Compound & Symmetry & Functional & B$_0$ [GPa] \\
\hline
orthorhombic BaMnSnSb & Cmcm & PBEsol & 50 \\